Calculated properties

In<sub>7</sub>SnSr<sub>2</sub> (P-4m2) by r2SCAN meta-GGA (remark: elastically unstable) -> density 6.13 g/cm³
Au<sub>2</sub>ScSr (Fm-3m) by r2SCAN meta-GGA (remark: elastically unstable) -> density 9.46 g/cm³
BaCaMnSe<sub>3</sub> (Cmcm) by r2SCAN+rVV10 (remark: elastically unstable) -> density 4.72 g/cm³
strontium nickel molybdate (Sr<sub>2</sub>NiMoO<sub>6</sub>) (Fm-3m) by r2SCAN+U -> density 5.79 g/cm³
CePdGa3 (Cmcm) by r2SCAN meta-GGA -> density 7.83 g/cm³
antimony triselenide (Sb<sub>2</sub>Se<sub>3</sub>) (R-3c) by r2SCAN+rVV10 -> density 5.36 g/cm³; vs observed: Sb2Se3 (orthorhombic, Pnma): density 5.8 g/cm³
BaMg4In2 (P42/mnm) by r2SCAN meta-GGA (remark: elastically unstable) -> density 3.99 g/cm³
O<sub>4</sub>PSn<sub>2</sub> (C2) by r2SCAN+rVV10 (remark: elastically unstable) -> density 4.39 g/cm³
Ga<sub>5</sub>Mg (Cmmm) by r2SCAN meta-GGA (remark: elastically unstable) -> density 5.77 g/cm³
BaIn6Ge2 (P4/mmm) by r2SCAN meta-GGA -> density 6.67 g/cm³
AgSi<sub>4</sub>Sr<sub>2</sub>Zn<sub>3</sub> (P-4m2) by r2SCAN meta-GGA -> density 5.08 g/cm³
Co<sub>7</sub>V<sub>3</sub> (C2/m) by r2SCAN meta-GGA -> density 8.57 g/cm³
Ba<sub>3</sub>CaO<sub>9</sub>Pt<sub>2</sub> (C2/c) by r2SCAN meta-GGA -> density 7.30 g/cm³
Bi<sub>2</sub>CoNiO<sub>6</sub> (P2<sub>1</sub>/c) by r2SCAN+U -> density 9.30 g/cm³
Co<sub>4</sub>Ga<sub>8</sub>Y (I4/mmm) by r2SCAN meta-GGA -> density 7.94 g/cm³
AgBa<sub>8</sub>Zn<sub>2</sub> (C2/m) by r2SCAN meta-GGA -> density 4.49 g/cm³